Calculated properties

[r²SCAN+U+rVV10] In2CrSnBr6 (P-1): VBM-referenced center of mass of the occupied Sn 5s partial DOS = -5.53 eV, Sn 5p orbital occupancy per atom = 1.5, Br 4p orbital occupancy per atom = 5.4, VBM-referenced center of mass of the occupied Br 4p partial DOS = -2.73 eV
[r²SCAN] LiLu(CO3)2 (#148): average partial charge on lithium by Bader partitioning = 0.92 e, average partial charge on lutetium by Bader partitioning = 2.32 e, average partial charge on carbon by Bader partitioning = 2.38 e, average partial charge on oxygen by Bader partitioning = -1.33 e
[r²SCAN] Pd7Se4 (P21212): Pd 4d orbital occupancy per atom = 9.2, normalized first moment of the occupied Pd 4d projected density of states about E_F = -2.71 eV, Se 4p orbital occupancy per atom = 4.3, normalized first moment of the occupied Se 4p projected density of states about E_F = -4.44 eV
[r²SCAN] BaIrIn2 (#63): resistivity–mean free path product along the worst axis = 36.2 ×10⁻¹⁶ Ω m²
[r²SCAN] MgCu4As2 (#136): ε″ (interband, 3 eV) = 15, ε″ (interband, 5 eV) = 8.1
[r²SCAN] K2BaS12O12 (P2/c): conduction-band effective mass along c = 4.0 m0
[r²SCAN shifted to the HSE06 gap] Ba3SrRe2O9 (#176): n(E ⊥ c) at 589 nm = 1.36, refractive index along the c axis at 589 nm = 0.02
[HSE06] C14H11ClN2O4S (#4): theoretical minimum direct band gap = 4.40 eV, theoretical electronic band gap E_g with SOC included = 4.38 eV
[r²SCAN] La3Al2Sn2 (#71): elastic constant C44 = 32.1 GPa, elastic constant C55 = 34.4 GPa, elastic constant C66 = 59.2 GPa
[r²SCAN+U+rVV10] CsTiSnCl6 (C2): V/N = 32.1 Å3/atom
[r²SCAN] Ca2Cu3Zn (#69): formation energy = -0.12 eV atom⁻¹
[r²SCAN shifted to the HSE06 gap] BaLa2ZnO5 (I4/mcm): n(E ⊥ c) at 589 nm = 2.08, refractive index along the c axis at 589 nm = 2.06